Computed values

one Br atom on free-standing monolayer h-BN with a four-atom hole (one N and its three neighbours) whose 6 rim atoms each carry one H was studied in r2SCAN+rVV10 (remark: the atom probably desorbs more easily than it passes), where its ΔZPE of the barrier for passing through the sheet, from the landing site equals 0.01 eV.